[HSE06] silicon, boron at an interstitial site, charge 0, spin 1/2, about Cs symmetry, nucleus: Si with 4 Si at 2.32 to 2.35 Å, 6.67 Å from the atom with the most spin (remark: this charge is never the stable one): integrated spin magnetization in the atom's Voronoi volume = 0.021 electrons, PAW-sphere s spin population of the atom = 0.002 electrons, site-projected net spin of p character (PAW sphere) = 0.004 electrons, d-projected spin magnetization within the atom's PAW sphere = 0.002 electrons